According to hybrid DFT (HSE06), tetragonal AlBeGaSe₄ (space group No. 82) ((001) biaxial strain, ε = -0.8%) has a calculated band gap of 2.85 eV.
At the LDA (VWN) level, trigonal BaLaNi₂P₂ (space group No. 164) shows a calculated band gap of 0.00 eV.
At the hybrid DFT (HSE06) level, monoclinic Al₄O₇Sr (space group No. 15) shows a calculated band gap of 5.55 eV. In the lab, Al4O7Sr (C2/c) shows an optical gap of 5.11 eV (powder, doped with 15% Dy3+, combustion synthesis, UV absorption).
At the rSCAN level, hexagonal AuCl₂K (space group No. 194) shows a calculated band gap of 3.93 eV.
According to hybrid DFT (HSE06), trigonal Au₃CsS₂ (space group No. 164) has a calculated band gap of 3.10 eV.
According to hybrid DFT (HSE06), monoclinic La₂MgO₆Ti (space group No. 12) has a calculated band gap of 5.04 eV.
According to DFT (PBEsol), orthorhombic Al₃As₃InP (space group No. 25) (-3% [010] uniaxial strain) has a calculated band gap of 0.91 eV.
According to DFT-LDA, triclinic BaLaNbO₆Zn (space group No. 1) has a calculated band gap of 3.08 eV.
According to hybrid DFT (HSE06), hexagonal Al₂In₃Zr₃ (space group No. 189) (at the lattice parameters of Ti₃In₃Al₂) has a calculated band gap of 0.00 eV.
According to DFT-LDA, tetragonal Ba₂O₆PbZr (space group No. 87) has a calculated band gap of 2.43 eV.
At the HSEsol+SOC level, tetragonal NbPt₆Sn (space group No. 123) shows a calculated band gap of 0.00 eV.
According to hybrid DFT (HSE06), YCd2SbO6 (space group R3) has a calculated band gap of 3.54 eV.
According to r2SCAN+rVV10, orthorhombic CdO₆PtSn₂ (space group No. 65) (3 GPa) has a calculated band gap of 0.00 eV.
According to hybrid DFT (HSE06), orthorhombic B₄NP₃ (space group No. 44) has a calculated band gap of 0.86 eV.
According to HISS, rhombohedral S₃V₂ (space group No. 167) (6 GPa) has a calculated band gap of 0.00 eV.
At the HLE16 level, monoclinic KO₂Rb (space group No. 15) (+1.5% [001] uniaxial strain) shows a calculated band gap of 3.78 eV.